rev-vdW-DF2 on r2SCAN+rVV10 geometries gives the reaction Si-C + CH3OH → Si-OCH3 + H-C of one molecule with one Si-C bond in a-SiC:H (42 at.% H, Si40C44H60) (one 1.91 Å Si–C bond chosen for a low transition state, attacked Si bonded to 1 H and 3 C, leaving C bonded to 1 H and 3 Si at 101°, 103° and 131° to the bond) (remark: barely checked against measurements; the glass is a bond-switching model; probably about 0.2 eV too low, to judge by coupled cluster on molecules) a transition state energy E_TS (referenced to the free gas and pristine glass) of 1.41 eV and an activation energy E_a from the lowest-energy pre-reaction state at the bond of 0.99 eV.
PBEsol + non-self-consistent spin-orbit coupling on rescaled r2SCAN geometries gives a free-standing (001) nanofilm (thickness 1.82 nm) of HfSi2 in #63 (10 atomic layers thick, [100] transport direction, T = 300 K) (remark: not checked against measurements) a width-normalized ballistic conductance at ΔE_F = -0.2 eV of 7.64 G₀/nm, a width-normalized ballistic conductance at ΔE_F = -0.1 eV of 6.95 G₀/nm, a width-normalized ballistic conductance at ΔE_F = +0.1 eV of 4.84 G₀/nm and a width-normalized ballistic conductance at ΔE_F = +0.2 eV of 3.71 G₀/nm.
r2SCAN on HSE06 geometries predicts that Al on La's site next to a vacancy of O in hexagonal La2O3 in P-3m1 (charge -1, spin 1/2, on the O site with 4 La at a mean 2.39 Å, about Cs symmetry) has a net unpaired spin on all aluminum atoms combined of 0.00 electrons, a net unpaired spin on all lanthanum atoms combined of 0.64 electrons and a net unpaired spin on all oxygen atoms combined of 0.37 electrons.
DLPNO-CCSD(T)/CBS//B3LYP-D4 plus ωB97M-V/SMD solvation gives OH⁻ attack on a Si(OSiH3)(OH)2-OSiH3 cluster representing SiO2 with Si–O bond rupture in aqueous medium (1 extra explicit H2O, 1 M etchant, associative mechanism) (remark: this method missed its lab check; with so few waters the separated reactants lie too high, so the etchant seems too reactive) a ΔG_RC relative to isolated reactants (T = 25 °C) of -30.9 kJ/mol, a first transition-state free energy with respect to infinitely separated reactants (silicon–oxygen bond formation and hydrogen transfer, 25 °C) of 25.6 kJ/mol, a ΔG of the adduct intermediate with respect to the separate reactants at 25 °C of -28.1 kJ/mol, a Gibbs energy at 25 °C of the second transition state, where the silicon–oxygen bond breaks, referenced to infinitely separated reactants of 1.5 kJ/mol and a Gibbs energy ΔG of the post-reactive complex relative to the reactants at infinite separation (25 °C) of -28.5 kJ/mol.
HSE06-D3//r2SCAN+rVV10 predicts that SiMe4 adsorbed on hydroxylated bixbyite In2O3(111), with 3.4 bridging OH per nm² (coverage 0.56 per nm², intact) (remark: not checked against measurements) has an E_ad (negative values indicate attraction to the surface) of -0.69 eV.
optB88-vdW//rev-vdW-DF2 predicts that the surface reaction SiH4(ads) → SiH3(ads) + H(ads) on Ni/Si-terminated NiSi(111) initially covered with 6.9 Cl adatoms per nm² (cell cross-section 1.16 nm^2) (remark: the same calculation in rev-vdW-DF2 missed its lab check on clean surfaces' barriers; the layer rearranges into a higher form than its reference, and a lower one may exist) has a reverse barrier referenced to the products adsorbed separately of 0.55 eV.
r2SCAN+rVV10 predicts that a C atom (in C4H10O2Si; bonded to 3 H and C; one of 2 alike) of the adsorbed product of the step O-H* + O-Si(OEt)3* → (O)2Si(OEt)2* + EtOH (earlier: Si(OEt)4 binds at O-H and loses OEt as EtOH) on hydroxylated α-Al2O3(0001) surface with 15.3 bridging OH groups per nm² (surface concentration Γ = 0.73 nm⁻²) (remark: the product may have lower forms) has a C–H bond length of 1.09 Å, an internuclear distance of the carbon-carbon bond of 1.51 Å and a perpendicular height above the outermost heavy atom of the adsorbate-free substrate of 3.3 Å.
PBEsol on HSE06 geometries predicts that a defect pair of La replacing Hf and C replacing O (La_Hf–C_O) in m-HfO2 (charge 0, spin 1/2, on the O site with 4 Hf at a mean 2.20 Å, about C1 symmetry, nucleus: Hf with 6 O at 2.00 to 2.35 Å and 1 C at 2.13 Å, 2.13 Å from the atom with the most spin) (remark: the isotropic part lacks core polarization) has an A_iso(¹⁷⁷Hf) of -13.0 MHz and a ¹⁷⁷Hf anisotropic hyperfine parameter b (A∥ = a + 2b) of 1.04 MHz.
rev-vdW-DF2 gives MoCl4 on NH/Mo(321) at a precoverage of 12.6 NH/nm² (cell cross-section 1.11 nm^2) (remark: this method missed its lab check on clean surfaces; it may split as it lands; an adsorbed state may be short-lived) an adsorption energy difference from the bare surface (positive if weaker) of 1.27 eV.
r2SCAN ΔSCF on r2SCAN+rVV10 geometries predicts that a surface In atom (bonded to 2 As, and to F and Cl of the adsorbate; 0.7 Å below the adsorbate-free surface's top heavy atom) beside reacted ClF3 (split into Cl (on As and In), F (on Ga), F (on In) and F (on Ga and In)) on bare In0.5Ga0.5As(110) (coverage 0.69 per nm²) (remark: its lab check passed, but had no case like this; the alloy is an ordered stand-in; its calibration, in a metal, may not carry over; other products may be lower) has an In 3d5/2 binding energy (referenced to the vacuum level of the adsorbate-free surface, calibrated to one measured line) of 449.62 eV.
r2SCAN+rVV10 on rev-vdW-DF2 geometries predicts that an ordered monolayer of the phosphonic acid C11H25O3P (R-PO(OH)2 → RPO3H* + ½ H2, R = undecyl) on bare Au(111) surface (3.92 × 10¹⁴ molecules/cm², 2 per cell) (remark: this kind of calculation missed its lab check; such changes were mostly too negative; without the herringbone reconstruction) has a ΔΦ of -0.46 eV.
DFT-r2SCAN predicts that an H atom (neighbours Ga at 1.56 Å (which has 3 O); nearest O at 2.59 and 2.62 Å) at interstitial H (charge -1; as H on metal; nearest metals Ga at 1.6 Å, Zn at 2.6 Å, Ga at 2.8 Å, Zn at 2.9 Å and In at 3.0 Å) in amorphous oxide with a metal composition of In:Ga:Zn = 1:2:1 (remark: such values missed their lab check, which had only other elements; a learned potential made the glass; usually not the lowest form at this charge; includes a lasting rearrangement of the glass) has a C_Q(²H) of 0.078 MHz and a quadrupolar asymmetry parameter η_Q of 0.05.
r2SCAN+rVV10 gives a gain peak (mostly the N-H stretch of weakly hydrogen-bonded NH bonded to two Si) in the infrared difference spectrum (after less before, reacting groups only, field normal to the surface, 20 cm-1 line width) of the step N-H* + SiCl4 → N-SiCl3* + HCl on β-Si3N4(0001) with 6.0 NH2 and 6.0 NH per nm² (1.5 nm² cell) (remark: such values missed their lab check in r2SCAN+rVV10; the product may have lower forms) a harm. freq. of 3480 1/cm.
DFT-r2SCAN predicts that C replacing O (C_O) in rock-salt MgO (net spin moment: 1 μB for charge +3, 2 μB for charge +2, metastable defect configuration for charge +3) (remark: it has rearranged away from the named sites; one charge is never the lowest (negative U); this method missed its lab check) has a charge-state transition level (3+/2+) referenced to the VBM of 0.46 eV and a charge-state transition level (3+/2+) under the CBM of 5.23 eV.
ωB97X-D3(BJ) predicts that the gas-phase conversion of GeCl4 to GeCl3NHN(CH3)2 via protonolysis by (CH3)2NNH2 with release of HCl has an entropy of activation at 298 K and 1 bar (singlet pathway, from separated reactants) of -170.6 J/(mol K) and a zero-point energy correction to the activation enthalpy from separated reactants (singlet pathway) of -0.9 kJ/mol.
HSEsol gives the Be–vacancy pair (v_C–Be_C) in C in #227 (minimum-energy configuration at every charge state) a relaxation volume in charge state -2 with the Fermi level at the valence band maximum of 1.6 Å3, a relaxation volume for q = -2, E_F at the CBM of -0.1 Å3, a dΔE_f/dε for (001) in-plane biaxial strain (positive in tension), q = -2, ε_F = 0 at the VBM of -84 meV/%, a lowest slope of formation energy vs. tensile strain among defect orientations, uniaxial stress along [110], charge -2, Fermi level at the valence band maximum of -134 meV/% and an upper limit over orientations of the formation energy vs. tensile strain slope, uniaxial stress along [110], charge -2, Fermi energy at the valence band edge of 51 meV/%.
PBE0-D3(BJ)/SMD//B3LYP-D4 with 12 explicit outer waters predicts that [Mo(H2O)6]^3+ + C4H4O6^2- = [Mo(C4H4O6)(H2O)3]^+ + 3 H2O (aqueous) (ligand, in any protonation state: L-tartrate) (remark: the same calculation in ωB97M-V/SMD missed its lab check; the method's mean absolute error on like measurements is 3.3 log units) has a decadic logarithm of the complexation constant at 25 °C of 11.1.
detailed balance with unit sticking on optB88-vdW//rev-vdW-DF2 predicts that cyclo[CH(CH3)CH2CH2CH2CH2] on the Al-terminated (110) surface of D0₂₃ ZrAl3 (remark: the same calculation in rev-vdW-DF2 missed its lab check on binding energies) has a log10 k_des(200 °C) in s⁻¹ of 10.3, a log10 k_des(300 °C) in s⁻¹ of 11.2 and a log10 k_des(400 °C) in s⁻¹ of 11.8.
DFT-PBEsol gives La-doped polar orthorhombic HfO2 (Pca2₁) with La on 6.25% of cation sites and charge-compensating vacancies on 1.56% of O sites (epitaxially strained to the (001) plane of the polar phase at 0% biaxial strain, in its own lowest-energy orientation, single Hf30La2O63 SQS) (remark: not checked against measurements) an energy relative to the polar o-phase (Pca2_1) film of 0.0 meV per formula unit.
LC-ωPBE-D3(BJ)/SMD//B3LYP-D4 predicts that aqueous Ge-O scission with F⁻ as the etching species (GeH(SiH3)2-OH cluster for SiGe) (plus 3 explicit H2O, etchant conc. 1 M, proceeding associatively) (remark: this method missed its lab check; the change with temperature is unreliable; rough, as its top isn't a saddle) has a common logarithm of the transition-state theory (TST) rate per bond per second in 1 molar etchant at 80 °C of -2.6.
rev-vdW-DF2 on r2SCAN+rVV10 geometries gives the reaction Si-H + HBr → Si-Br + H2 of one molecule with one Si-H bond in silicon (amorphous, hydrogenated, 10 at.% H, cell formula H12Si108) (at one representative 1.5 Å bond, attacked Si with bond lengths Si–H 1.50 Å and Si–Si 2.33, 2.35 and 2.48 Å, leaving H bonded to 1 Si) (remark: not checked against measurements; a learned potential made the glass; some cells of the glass have a lower form) a ΔE(free molecule + empty glass → pre-reaction complex) of 1.05 eV.
DFT-PBEsol gives perovskite KNbO3 ((111) film at +2% biaxial strain, space group Cm, pseudocubic axes a ≤ b ≤ c) (remark: the same calculation in PBEsol on the r2SCAN+rVV10 structure missed its lab check) an optical relative permittivity parallel to a of 5.28, an ε_∞ (E ∥ b) of 5.28 and an optical dielectric constant along the c axis of 5.28.
PBEsol on HSE06 geometries gives interstitial H (charge +1; 1.3 Å into the amorphous SiO2 from the interface; nearest its centre are H at 0.0 Å, O at 1.0 Å and O at 1.6 Å) in a stack of SiO2 on (1-100)-oriented SiC (4H polytype) (remark: atoms' shifts narrowly missed their lab check; one small model of the interface) an initial-state shift in the 2p binding energy of one silicon atom caused by the defect centered 2.7 Å away of 0.78 eV, a mean defect-induced chemical shift of the silicon 2p binding energy (initial state, 2 atoms at 3.0 Å from the defect centre) of 0.68 eV, a mean defect-induced chemical shift of the carbon 1s binding energy (initial state, 2 atoms at 3.1 Å from the defect centre) of 0.57 eV, an initial-state contribution to the defect-induced O 1s binding-energy shift ΔE_B, averaged over 2 atoms 3.1 Å from the defect center (algebraically lower of 2 distinct shifts at that distance) of 0.62 eV, a defect-induced ΔE_B(O 1s) (initial state, one atom 3.1 Å from the defect center, higher of 2 distinct values there) of 0.93 eV and an initial-state shift in the 1s binding energy of one oxygen atom caused by the defect centered 3.5 Å away of 0.51 eV.
DFT-HSE06 gives Cd replacing Mg (Cd_Mg) in tetragonal MgF2 (remark: this charge state isn't settled) a d_NN(Cd–F) at q = -2 of 2.43 Å and a distance of the Cd atom from the lattice site, charge -2 of 0.84 Å.
rev-vdW-DF2 predicts that an ordered monolayer of the sulfonic acid C4H10O3S (R-SO3H → RSO3* + ½ H2, R = butyl) on bare Ir(111) surface (4.49 × 10¹⁴ molecules/cm², 2 per cell) has a count of tail torsion angles in the gauche state of 0 per cell, an avg. no. of bonds to substrate of 2 per molecule and an avg. bond length, adsorbate O to substrate Ir of 2.15 Å.
RPBE gives a defect pair of a missing Ru atom and a C interstitial (v_Ru–C_i) in Ru2Al3 in #139 (remark: not checked against measurements; a lower pair with a displaced host atom isn't counted; only metastable, as the same atoms are lower as a pair) an E_f − E_f,min for C sites, Ru-rich limit bounded by zero native defect formation energy of 3.51 eV, an E_f − E_f,min for C sites, Al-rich limit bounded by zero native defect formation energy of 0.77 eV and a formation energy relative to the most stable C site, at the midpoint of the chemical potential range of 1.81 eV.
DFT-r2SCAN gives Co diffusion in bulk hcp Ru (remark: this method missed its lab check) an E_m of the substitutional Co–Ru vacancy pair of 2.04 eV.
DFT (LDA) gives antipolar orthorhombic (Pbca) HfO2 with Y on 6.25% of the cation sites and compensating vacancies on 1.56% of the O sites (clamped to the polar phase's (001) plane at -2% biaxial strain, in its own lowest orientation, one quasi-random Hf30Y2O63 cell) (remark: not checked against measurements) a shortest lattice parameter of the pseudocubic cell of 4.893 Å, a middle pseudocubic lattice parameter of 5.090 Å and a length of the longest pseudocubic cell edge of 5.204 Å.
r2SCAN + Kubo-Greenwood on PBEsol geometries predicts that amorphous solid Ru45Al30N25 (melt-quenched, frozen ions) (remark: this method missed its lab check on glasses; its elements have begun to separate, so it may depend on the cell's size; not fully relaxed; a learned potential made the glass) has a ρ_res of 262 uOhm cm.
RPBE on r2SCAN geometries predicts that Bi_i in amorphous Ru70Ta30 (starting positions at the largest voids, after relaxation, mean over sites) (remark: the same calculation in r2SCAN missed its lab check; a learned potential made the glass; single hops understate the barrier to diffusion) has a min E_m (single hop) of 1.55 eV.
DFT-HSE06 predicts that a Ga dangling bond (backed by three N) with Ge in place of the Ga near the interface of SiO2 on the polar faces of Al0.25Ga0.75N (0.5 Å into the Al0.25Ga0.75N from interface 1, the metal face, (0001), of Al0.25Ga0.75N against SiO2) (remark: one site in one model; one charge is only metastable; the carrier is trapped on other atoms nearby; this method missed its lab check) has a -1/-2 trap level above the Al0.25Ga0.75N valence band edge of 4.15 eV.
DFT-r2SCAN gives Bi replacing Y (Bi_Y) in cubic Y2O3 in #206 (Y sublattice position coordinated by 6 O atoms, mean separation 2.28 Å, total spin magnetization 1 μB (charge state -3), 0 μB (charge state -4)) (remark: one charge is never the lowest (negative U); it has rearranged away from the named sites; the same atoms are lower as another defect; such barriers missed their lab check, and real ones can be far lower) a classical thermal barrier for electron capture from the 1D configuration-coordinate model, starting charge state -3 of 0.16 eV and a non-radiative electron-capture barrier by Marcus theory, starting from charge state -3 of 0.15 eV.